Simulation summary

| Compound | Symmetry | Method | Remark | Energy of mixing from CdAs2 and MgAs2 in the I4122 structure [meV/atom] |
|---|---|---|---|---|
| orthorhombic ordered Mg₀.₇₅Cd₀.₂₅As₂ | C222 | optB88-vdW | doubtful: it includes the strain energy of another functional's geometry | 1.067 |